Simulation summary

r²SCAN run on Pt₁₁PdHf₂Sc₂ (I4/mmm) finished: volume = 15.9 Å^3/atom
MS0 run on Cu₄ZrLi (F4̄3m) finished: volume = 13.5 Å^3/atom
GGA-PBEsol run on Ti4CrGa3 (I4/mmm) finished: volume = 14.7 Å^3/atom
HSE12s run on W₂V₆TiTa₃ (R3m) finished: volume = 15.2 Å^3/atom
r²SCAN+SOC run on In₂AuPd₈ (Immm) finished: volume = 16.6 Å^3/atom
r²SCAN run on Ta10CuPd (P-1) finished: volume = 17.3 Å^3/atom
PET-OMat-S (machine-learned potential) run on Ga2SnTe (I-42d) finished: volume = 31.4 Å^3/atom
GGA-PBEsol run on AlNi₆Fe (P4/mmm) finished: volume = 10.7 Å^3/atom
r²SCAN run on Hg₄PdZr₃ (I4/mmm) finished: volume = 20.6 Å^3/atom
MACE-MPA-0 (machine-learned potential) run on W₄V₈Zr₄C₇N (Fmm2) finished: volume = 12.5 Å^3/atom
PBEsol+D3(BJ) run on Cs₃BAs₂ (C2/c) finished: volume = 35.2 Å^3/atom
BEEF-vdW run on SnV₃Se₈ (P3̄m1) finished: volume = 24.1 Å^3/atom
PET-OMat-S (machine-learned potential) run on FeV₃Nb₂ (P6₃/mmc) finished: volume = 14.7 Å^3/atom
HSE06+D3 run on Bi2S2Te (Cm) finished: volume = 28.8 Å^3/atom
GGA-PBEsol run on SnAu₅Ag₃ (Imm2) finished: volume = 17.5 Å^3/atom
r²SCAN run on B₄PAs₂Sb (R3m) finished: volume = 14.2 Å^3/atom
MACE-MPA-0 (machine-learned potential) run on AgZrHf (P4/nmm) (remark: doubtful: it relaxed to a cell whose proportions differ from the given one's by over 8%) finished: volume = 21.0 Å^3/atom
GGA-PBEsol run on Ga₄InP₅ (R3m) finished: volume = 21.1 Å^3/atom
r²SCAN run on In3PSb2 (Cm) finished: volume = 31.8 Å^3/atom
HSE run on Al₄CuPtCa₂ (Pm) finished: volume = 19.6 Å^3/atom
SevenNet-l3i5 (machine-learned potential) run on Ni₄PdCoB₂ (Pm) finished: volume = 9.9 Å^3/atom
r²SCAN run on SnGe₃ (Pmm2) finished: volume = 25.7 Å^3/atom
SevenNet-l3i5+D3(BJ) (machine-learned potential) run on Sc₄GeO₈ (C2/m) finished: volume = 12.1 Å^3/atom
r²SCAN+SOC run on Li₄Au (I4/m) finished: volume = 15.8 Å^3/atom
MACE-MPA-0 (machine-learned potential) run on NaAgGaAlO4 (I-4) finished: volume = 13.4 Å^3/atom
r²SCAN run on PtPd₅Sc₂Si (Cm) finished: volume = 16.5 Å^3/atom
GGA-PBEsol run on CuLa₂Si₂ (C2/m) finished: volume = 21.8 Å^3/atom
optPBE-vdW run on Cu₄Be₂SiGeSe₈ (Imm2) finished: volume = 21.1 Å^3/atom
GGA-PBEsol run on Sr3Lu4O9 (R32) finished: volume = 15.2 Å^3/atom
HISS run on Li3Hg2In3SeS7 (P1) finished: volume = 23.6 Å^3/atom
r²SCAN run on Na3BrI2 (I4/mmm) finished: volume = 31.2 Å^3/atom
EAM (force field) run on W₂Ta (P6₃/mmc) finished: volume = 17.8 Å^3/atom